DFT results

formula & symmetry & system & method & result \\
\hline
Cu5O3 & P-3m1 & - & r²SCAN & net moment 0.1 μB per atom \\
In$_{10}$MgSe$_{10}$S$_6$ & R3m, no. 160 & - & r²SCAN & binding energy of a hydrogen-like donor 6.7 meV; orbital radius of a hydrogen-like donor 75.8 Å; static permittivity that screens a point charge 14.2 \\
Ca4ScGaAl2O10 & P21/c & (010) surface & r²SCAN & surface energy 1.4 J/m² \\
Al$_4$Ge$_3$Sb$_4$SiO$_{24}$ & Cmm2, no. 35 & - & r²SCAN+rVV10 & energy of formation -2.3 eV per atom \\
Cs$_8$H$_3$S & R$\bar{3}$m, no. 166 & - & r²SCAN & energy of formation -0.4 eV per atom \\
ZnMg$_2$Te$_3$O$_{12}$ & P$\bar{3}$1m, no. 162 & - & NEVPT2 & energy of Ni²⁺'s ³T2 band 0.91 eV; energy of Ni²⁺'s ³T1(F) band 1.63 eV; energy of Ni²⁺'s ³T1(P) band 3.29 eV \\
ScLaSb & I4/mmm, no. 139 & - & r²SCAN & density 5.83 g/cm³; cohesive energy 4.54 eV/atom; states at Fermi level 0.664 per eV per atom \\
TlPd$_7$ & P4/mmm, no. 123 & - & r²SCAN & energy of formation -0.1 eV per atom \\
VAsO4 & P21/m & - & r²SCAN & net moment 0.0 μB per atom \\
WMoTe4 & P-6m2 & - & HSE & calculated least direct gap 1.28 eV; calculated band gap with spin-orbit coupling 0.85 eV \\
GaLa$_2$N$_3$ & C2/c, no. 15 & (001) surface plane & r²SCAN+rVV10 & semilocal ionisation energy 4.26 eV; semilocal electron affinity 2.20 eV \\
CuThCsPo$_3$ & P2$_1$/m, no. 11 & (100) surface plane & r²SCAN+rVV10 & ionization potential 2.8 eV \\
Pd$_8$MgSb$_2$ & Immm, no. 71 & (012) surface plane & r²SCAN & surface energy 1.3 J/m² \\
SnBa$_4$Te$_5$ & I4, no. 79 & $\mathrm{H_{i}}$ center & r²SCAN, against HSE06's band edges & defect's donor level, below the conduction-band bottom 1.26 eV; defect's acceptor level, above the valence-band top 1.10 eV; defect's deepest level, from the nearer band edge 1.10 eV; formation energy of interstitial H⁺ at the valence-band top 0.63 eV \\
SnTiO$_4$ & Cmmm, no. 65 & - & HSE & calculated band gap 3.5 eV \\
LuCuI4 & P-3 & - & HSE & calculated least direct gap 3.17 eV; density 4.99 g/cm³; energy above competing phases 5 meV/atom \\